Calculated properties

Calculations on Zn2SnSiAs4 (space group P1, no. 1) with HSE (remark: doubtful: it includes the strain energy of another functional's geometry) yield an E_f of -0.23 eV atom⁻¹.
With SG4, we obtain for Y3CuZn2 (space group P4/mmm, no. 123) (remark: doubtful: it includes the strain energy of another functional's geometry) an E_f of -0.29 eV atom⁻¹.
Calculations on CoCr2Te4 (space group C2/m, no. 12) with GGA-PBEsol yield an E_f of -0.11 eV atom⁻¹.
Calculations on YSc5SiSe3S2 (space group Cm, no. 8) with GGA-PBEsol yield an E_f of -1.70 eV atom⁻¹.
With r2SCAN+rVV10, we obtain for In3Ga2As2Sb3 (space group I-4m2, no. 119) an E_f of -0.23 eV atom⁻¹.
Calculations on Ca3Pd2 (space group P4/mbm) with MACE-MPA-0 (machine-learned potential) yield an E_f of -0.61 eV atom⁻¹.
Calculations on BaRa2Al3Si3H3 (space group R3, no. 146) with GGA-PBEsol yield an E_f of -0.42 eV atom⁻¹.
Calculations on Ag2AsS3 (space group Imm2, no. 44) with r2SCAN+D3(BJ)-ATM (remark: doubtful: it includes the strain energy of another functional's geometry) yield an E_f of -0.17 eV atom⁻¹.
With GGA-PBEsol, we obtain for Mg2CdHf3N6 (space group P31m) an E_f of -1.25 eV atom⁻¹.
Calculations on La4N2O (space group R-3m, no. 166) with HSE (remark: doubtful: it includes the strain energy of another functional's geometry) yield an E_f of -1.64 eV atom⁻¹.
With r²SCAN, we obtain for PtSeTe (space group P21/m) (remark: doubtful: it includes the strain energy of another functional's geometry) an E_f of -0.41 eV atom⁻¹.
Calculations on Sc6O5 (space group C2/m, no. 12) with HSE (remark: doubtful: it includes the strain energy of another functional's geometry) yield an E_f of -2.69 eV atom⁻¹.
Calculations on Rb8SeSTe2 (space group P2/m, no. 10) with WC yield an E_f of -1.16 eV atom⁻¹.
With PET-OMat-S (machine-learned potential), we obtain for BeHg3S4 (space group Amm2, no. 38) an E_f of -0.27 eV atom⁻¹.
Calculations on InBi (space group P-6m2, no. 187) with r²SCAN yield an E_f of 0.12 eV atom⁻¹.
With MACE-MPA-0 (machine-learned potential), we obtain for TiMoN (space group I41md, no. 109) an E_f of -0.88 eV atom⁻¹.